When AuBaGe2In (I-4m2) is calculated with DFT-PBEsol, the V/N is 24 Å³ per atom.